Computed values

Ta2V2AlSn (C2/m, no. 12); LDA; density of electronic states g(E) within roughly 0.4 eV on either side of the Fermi level: 0.849 states/eV per atom
NiAuSn4 (P4/mmm, no. 123); SOGGA; density of electronic states g(E) within roughly 0.4 eV on either side of the Fermi level: 0.460 states/eV per atom
HfZrTiMnAl3 (P3m1, no. 156); mBEEF (remark: doubtful); density of electronic states g(E) within roughly 0.4 eV on either side of the Fermi level: 0.535 states/eV per atom; spin polarization P close to the Fermi level: 20.88 %; highest spin moment of any atom: 3.465 μ_B; energy relative to the composition-weighted average of Hf2TiMnAl3 and Zr2TiMnAl3 in their P6mm forms: 2.713 meV atom⁻¹
Zn3Y6Al2In (Immm, no. 71); GGA-PBEsol; density of electronic states g(E) within roughly 0.4 eV on either side of the Fermi level: 0.641 states/eV per atom; G_VRH: 40.01 GPa; modulus of elasticity (Hill average): 100.2 GPa; polycrystalline Poisson's ratio ν (Hill average): 0.253; polycrystalline longitudinal sound velocity: 4.715 km s⁻¹; shear sound speed (polycrystalline): 2.712 km s⁻¹
RhPt2Al2 (C2/m, no. 12); GGA-PBEsol; density of electronic states g(E) within roughly 0.4 eV on either side of the Fermi level: 0.230 states/eV per atom
IrPb (Cmcm); HSEsol+SOC; density of electronic states g(E) within roughly 0.4 eV on either side of the Fermi level: 0.423 states/eV per atom
Ni6In5Sn (R32, no. 155); BLYP; density of electronic states g(E) within roughly 0.4 eV on either side of the Fermi level: 0.517 states/eV per atom
HfMoSn2S8 (C2/m, no. 12), (010) biaxial strain, ε∥ = +1.5%, ε⊥ = 0; GGA-PBEsol; density of electronic states g(E) within roughly 0.4 eV on either side of the Fermi level: 0.454 states/eV per atom; E_strain: 2.871 meV atom⁻¹; mean biaxial stress (tension positive): 1.346 GPa
Au3Pd (Fmmm, no. 69); HSE06; density of electronic states g(E) within roughly 0.4 eV on either side of the Fermi level: 0.239 states/eV per atom; maximum zone-centre vibrational frequency of the computational cell: 165.4 cm⁻¹
TaWS4 (P1); mBEEF; density of electronic states g(E) within roughly 0.4 eV on either side of the Fermi level: 0.414 states/eV per atom
Al3N2As (P3m1, no. 156); r2SCAN-L; density of electronic states g(E) within roughly 0.4 eV on either side of the Fermi level: 0.126 states/eV per atom
WTiZrSnS8 (P-1, no. 2); N12; density of electronic states g(E) within roughly 0.4 eV on either side of the Fermi level: 0.349 states/eV per atom